{"formula": "diamond cubic Si", "case": "substitutional Au atom paired with a substitutional C atom, charge 0, spin 1/2, about Cs symmetry, nucleus: Si with 4 Si at 2.35 to 2.38 Å, 5.86 Å from the atom with the most spin, mean of 2 alike", "xc": "hybrid DFT (HSE06)", "net spin on the atom (in its Voronoi cell) [electrons]": 0.034, "net s spin on the atom (in its PAW sphere) [electrons]": 0.002, "net p spin on the atom (in its PAW sphere) [electrons]": 0.011, "net d spin on the atom (in its PAW sphere) [electrons]": 0.002}